With HSE06 on r2SCAN geometries, we obtain for ZnO (space group P63mc) with 2.08% Sb occupancy of the Zn sites (8.8×10²⁰ Sb atoms per cm³) (periodic array of neutral dopants, at the undoped r2SCAN lattice, site symmetry 3m, no spin-orbit coupling) (remark: this method missed its lab check; another form is close in energy, and other methods may prefer it) a cc component of the optical mass tensor for undoped host bands rigidly filled to the same electron density of 0.408 m0 and a free-carrier optical mass for light polarized perpendicular to c (rigid-band host, equal electron concentration) of 0.425 m0.
With ωB97M(2)//PBE0-D3(BJ), we obtain for the gas-phase reaction [Zn(NEtMe)2]2 → 2 Zn(NEtMe)2 (remark: not checked against measurements) a dissociation enthalpy ΔH at 298 K of 168.1 kJ mol⁻¹.
With LAK on r2SCAN geometries, we obtain for a Zn atom (neighbours O at 1.98, 2.00 and 2.00 Å; H at 1.66 Å; nearest metal Zn at 2.66 Å; 1.66 Å from the defect) at an O vacancy holding two H (charge +2; as one H on metal and a hydroxyl; the missing O was bonded to 1 Ga and 3 Zn; nearest metals Zn at 1.8 Å, Zn at 1.9 Å, Zn at 2.7 Å, Ga at 3.1 Å and In at 3.4 Å) in a-InGaZnO4 (remark: such values missed their lab check; a learned potential made the glass) a zinc-67 quadrupolar coupling C_Q of -13.0 MHz and a quadrupolar asymmetry of 0.50.
Calculations on the reaction [C5H7O2]* + Mo(NtBu)2(NMe2)2 → NMe2* + [C5H7O2]Mo(NtBu)2(NMe2) (Mo(NtBu)2(NMe2)2 = bis(tert-butylimido)bis(dimethylamido)molybdenum) at a full inhibitor layer of acetylacetone (enol) (bound by Hacac + NH2* → C5H7O2* + NH3; 3.4 per nm²), less one molecule per cell, on amorphous Si3N4 with surface densities of 4.3 NH2 and 4.3 NH per nm² (1.16 nm² cell, gas at 10 Pa) with transition-state theory on r2SCAN+rVV10 (remark: not checked against measurements; crowded by its periodic images; from a constrained structure, not a true saddle; its edge-sharing tetrahedra may be unusually reactive; one patch of a glass that a learned potential made; the slab has a lower form; with estimated vibrations) yield a base-10 logarithm of the Arrhenius A factor for reaction from the adsorbed precursor state in s⁻¹ at 250 °C of 10.7 and a log10 of the first-order rate constant for reaction of the adsorbed species, in s⁻¹, at 250 °C of -32.1.
With r²SCAN, we obtain for a Ga atom (bonded to 5 O; 2.93 Å from the defect) at interstitial H (charge -1; as a hydroxyl; nearest metals Ga at 2.3 Å, Ga at 2.5 Å, In at 2.7 Å, Ga at 2.9 Å and In at 3.1 Å) in amorphous In-Ga-O with In:Ga = 1:2 (remark: such values missed their lab check; a learned potential made the glass; metals trap two of the electrons, and in HSE06 such forms are almost never as stable as charge +1) a C_Q(⁷¹Ga) of -32.6 MHz and a quadrupolar asymmetry of 0.61.
Calculations on the reaction [C4H10O3P]* + Ru(PhEt)(Et-chd) → [C4H10O3P]Ru(PhEt)* + Et-chd (Ru(PhEt)(Et-chd) = (1-ethyl-1,4-cyclohexadiene)(ethylbenzene)ruthenium) at a full inhibitor layer of butylphosphonic acid (bound by BuPO3H2 + OH* → PC4H10O3* + H2O; 3.4 per nm²), less one molecule per cell, on OH-terminated amorphous SiO2 (4.1 OH nm⁻²) (1.45 nm² cell, gas at 10 Pa) with transition-state theory on HSE06-D3(BJ)//r2SCAN+rVV10 (remark: not checked against measurements; from a constrained structure, not a true saddle; one patch of a glass that a learned potential made; the constraint may raise the top; the products lie above the transition state; the slab has a lower form; with estimated vibrations) yield an Arrhenius activation energy of the reaction from the adsorbed state at 250 °C of 2.64 eV, a log10 of the first-order rate constant for reaction of the adsorbed species, in s⁻¹, at 250 °C of -12.5 and a log10 of the reaction probability per impingement at T = 250 °C of -22.3.
Calculations on the Cl(i) defect in α-arsenic(III) selenide with r2SCAN+rVV10 with HSE06 band edges (remark: a lower state may be missing) yield a max. stable charge state q of 1 e and a q_min (lowest stable charge state) of -1 e.
With r²SCAN, we obtain for ruthenium aluminide (RuAl) in Pm-3m (under a constant hydrostatic pressure of 4 GPa, in tension along [111], other stresses relaxed, stress and strain counted from the hydrostatic state) (remark: run without spin, though a magnetic state lies lower at the highest stress) a lateral strain in the [1-10] direction at 1% elongation of -0.3 %, a lateral strain in the [1-10] direction at 2.5% elongation of -0.6 %, a lateral strain in the [1-10] direction at 5% elongation of -1.2 %, a lateral strain in the [1-10] direction at 7.5% elongation of -1.9 %, a lateral strain in the [1-10] direction at 10% elongation of -2.4 % and a lateral strain in the [1-10] direction at 12.5% elongation of -3.1 %.
With GGA-PBEsol, we obtain for the band of the S-H stretch of SH bonded to Ge (one mode per cell) at the reacting site after the step H2S(g) → SH* + H* (at two bonded surface atoms (bare Ge and bare Ge)) on otherwise H-passivated (110) surface of Ge (1.4 nm² cell) (remark: the product may have lower forms) an average length of the stretching bonds of 1.364 Å.
Calculations on the third transition state in the aqueous cleavage of the Hf-O bond of Hf(OH)3-OZr(OH)3 (a cluster model of doped or mixed HfO2) by HF2⁻ (3 further explicit waters, etchant at 1 mol/L, a path on which the metal first binds the new group; at this point: 2 H transfers) with ωB97M-V/SMD//B3LYP-D4 yield a Hf(central)–O(leaving) Wiberg index of 0.53, an IAO-derived charge of the hafnium center of 1.79 e and a partial charge on the leaving oxygen from intrinsic atomic orbital analysis of -0.85 e.
With LAK on r2SCAN geometries, we obtain for an O atom (bonded to 4 In at 2.16 to 2.22 Å) in amorphous In-Zn-O with In:Zn = 1:1 (defect-free, quenched sample 1) (remark: such values missed their lab check; a learned potential made the glass) a C_Q (e²qQ/h) of ¹⁷O of -0.85 MHz.
Calculations on one impact of a neutral 25 eV Ar atom on bare Cu(111) surface (incident along the normal, aimed at a point 0.1 Å from the middle of the widest gap between the top atoms, on a line that passes 1.36 Å from Cu at the top and 1.47 Å from Cu at the top, slab at 0 K, depths below the host's highest atom, negative above it) with r2SCAN molecular dynamics (remark: one trajectory, not a mean) yield a projectile depth after 36.6 fs of -0.42 Å, a projectile depth after 78.4 fs of -0.31 Å, a projectile depth after 106.8 fs of -0.92 Å, a projectile depth after 129.2 fs of -1.57 Å, a projectile depth after 149.5 fs of -2.22 Å and a projectile depth after 169.3 fs of -2.87 Å.